DFT results

compound, symmetry, case, functional, c [Å], mass per unit volume [g/cm³], average distance from each atom to its closest neighbor [Å], shortest bond length from Mg to its first coordination sphere [Å], first-shell Mg bond distance (max.) [Å], strain along the (101̄0) plane normal [%]
ordered Mg₀.₅Zn₀.₅O, P6̄m2, +2% biaxial strain in the (10-10) plane, DFT-r2SCAN, 4.361, 4.460, 1.999, 1.997, 2.181, -2.433